| Formula | Space group | Case | Method | Remark | Result |
|---|---|---|---|---|---|
| hexagonal titanium carbosilicide | P63/mmc | migration of the iridium interstitial | r²SCAN | - | Bader charge of Ir (at the transition state) -2.56 e; magnetic moment of Ir (at the transition state) 0 μB; relaxation volume (at the transition state) 16.4 Å³; shortest Ir-Si distance (at the transition state) 2.29 Å; shortest Ir-Ti distance (at the transition state) 2.72 Å |
| bare Ir(111) | - | surface Ir atom (bonded to 9 Ir, and to Ga of the adsorbate; level with the adsorbate-free surface's top heavy atom; one of 3 alike) beside reacted GaEt3 (split into C2H5Ga (on Ir) and 2 × C2H5 (on Ir)), coverage 0.98 per nm² | r2SCAN on r2SCAN+rVV10 geometries | other products may be lower | Bader charge of Ir (ground state) -0.21 e; Bader charge of Ir (with the core hole, counting its charge) -0.35 e |